Computed values

HSEsol gives Rb4Na2BiAs (space group C2/m) (remark: doubtful: it includes the strain energy of another functional's geometry) a ΔH_mix relative to Rb2NaBi (P63/mmc) and Rb2NaAs (P63/mmc) of 10.12 meV/atom.
HSE06 hybrid DFT predicts that a (11-20)-oriented surface of Pd2Te3 (space group No. 148) (film thickness 10.6 Å) (remark: doubtful: it includes the strain energy of another functional's geometry) has a γ_surf of 0.3 J/m^2.